First-principles data

ruthenium in No. 194, decohesion at a (0001) layer of iridium atoms substituting for ruthenium, Ir areal density 3.95 nm⁻², i.e. 1 per 4 in-plane primitive cells, uncharged cell, interlayer spacing 2.13 Å at the cut / PBEsol on rescaled r²SCAN geometries (remark: the same calculation in r2SCAN missed its lab check) / relaxed ΔW_sep per Ir atom (bulk-to-surface E_seg, negative if embrittling) -0.21 eV / relative shift of the relaxed separation work from the pure-crystal value -2.1 %